Calculated properties

Calculations on NaSrN (space group P4/nmm) with r2SCAN (remark: without LO-TO splitting) yield a maximum zone-center phonon frequency (no LO-TO splitting) of 374 cm^-1.

Calculations on Li2ReO3 (space group R-3c) with r2SCAN yield a largest local moment of 1.27 Bohr magnetons, a magnetization of 0.00 T and a ferromagnetic stabilization energy relative to the lowest competing magnetic order of -302 meV per magnetic atom.

Calculations on Cs2Pd3Se4 (space group Fmmm) (temperature: 300) with r2SCAN+rVV10 yield a highest principal lattice thermal conductivity (LTC) at 300 K from an r2SCAN phonon BTE calculation of 2.67 W/m-K, an isotope-pure κph at T = 300 K, averaged over directions (BTE, r2SCAN) of 1.96 W/m-K, a fractional four-phonon contribution to the inverse lifetime of heat-carrying phonons at 300 K from Boltzmann transport theory at the r2SCAN level of 13 % and a r2SCAN BTE mean free path Λ50 at 50% thermal conductivity accumulation at 300 K of 15.2 nm.

Calculations on MgIBr (space group P3m1) with HSE06 yield a calculated band gap Eg of 4.23 eV.

Calculations on RbTaO3 (space group Amm2) with r2SCAN yield a heat of formation of -2.83 eV atom⁻¹.

With linear response in r2SCAN, we obtain for BiPdSe (space group P213) a r2SCAN electron-phonon coupling strength of 0.40.

Calculations on InGeSbO6 (space group P4_2nm) with HSE06 yield a magnetic moment per atom of 0.00 Bohr magnetons per atom.

With DD-r2SCANH with spin-orbit coupling, we obtain for RbPb(CO3)Cl (space group P-6m2) a calculated band gap Eg of 4.53 eV.

With HSE06, we obtain for HfS3 (space group P2_1/m) a calculated band gap Eg of 1.97 eV. Experiment gives it an optical gap of 1.95 eV (ZrSe3 type, diffuse reflectance spectroscopy).

With r2SCAN, we obtain for 1T-TaS2 a solar absorption efficiency of a flat surface of 56 % and a visible light transmission (VLT) at 200 nm film thickness of 0.0 %.

Calculations on Mn2BiSb (space group Pmmn) with r2SCAN yield a calculated density of 7.97 g/cc, an energy above the convex hull of competing phases of -2 meV atom⁻¹, a cohesive energy per atom of 2.96 eV atom⁻¹ and a N(EF) of 0.41 per eV per atom.

With r2SCAN, we obtain for Sc4CS2 (space group Cmmm) a calculated density of 3.29 g/cc, an energy above the convex hull of competing phases of 39 meV atom⁻¹ and a N(EF) of 0.46 per eV per atom.

With r2SCAN+rVV10, we obtain for Tl2BaBr4 (space group Pmmn) an electron DOS mass of 1.10 m₀, a lightest principal electron mass of 0.30 m₀, an energy separation to the next conduction band at the CBM of 0.48 eV, a m*_DOS,h of 2.88 m₀, a minimum eigenvalue of the hole effective-mass tensor of 0.55 m₀ and an energy separation between the highest and second-highest valence bands at the VBM k-point of 0.00 eV.

Calculations on HgGaBSe4 (space group Pc) with G₀W₀@r2SCAN yield a smallest direct quasiparticle gap from G0W0 on top of r2SCAN of 2.39 eV and a G₀W₀/r²SCAN gap difference Eg(direct) − Eg(fundamental) of 0.00 eV.

With HSE06, we obtain for LiNi2FeO4 (space group I4/mmm) a calculated band gap Eg of 3.52 eV.

Calculations on NaCaN (space group P4/nmm) with r2SCAN yield a heat of formation of -0.32 eV atom⁻¹.

Calculations on Cr2S3 (space group C2/m) (transition: Néel) with PBE force theorem, mean field yield a Néel point from molecular-field theory with force-theorem exchange constants of 315 K.

With r2SCAN, we obtain for Ba2Au2Al6Si3 (space group I4mm) a calculated density of 5.63 g/cc, an energy above the convex hull of competing phases of 33 meV atom⁻¹, a cohesive energy per atom of 4.01 eV atom⁻¹ and a N(EF) of 0.33 per eV per atom.

Calculations on Zn3WN4 (space group I-42m) (temperature: 300) with r2SCAN yield a highest principal lattice thermal conductivity (LTC) at 300 K from an r2SCAN phonon BTE calculation of 43.14 W/m-K, an isotope-pure κph at T = 300 K, averaged over directions (BTE, r2SCAN) of 47.82 W/m-K, a fractional four-phonon contribution to the inverse lifetime of heat-carrying phonons at 300 K from Boltzmann transport theory at the r2SCAN level of 9 % and a r2SCAN BTE mean free path Λ50 at 50% thermal conductivity accumulation at 300 K of 173.6 nm.

With r2SCAN, we obtain for LuCo4B4 (space group P42/n) a calculated density of 8.54 g/cc and a N(EF) of 0.258 per eV per atom.

Calculations on LaScSb (space group I4/mmm) with PBEsol yield a calculated band gap Eg of 0.00 eV.

Calculations on chalcopyrite AgAlS2 (space group I-42d) with HSE06+D3 yield a heat of formation of -0.88 eV atom⁻¹.

With rev-vdW-DF2, we obtain for HgO (space group C2/c) a magnetic moment per atom of 0.00 Bohr magnetons per atom.

With r2SCAN, we obtain for KZnSb (space group P6_3/mmc) a magnetic moment per atom of 0.00 Bohr magnetons per atom.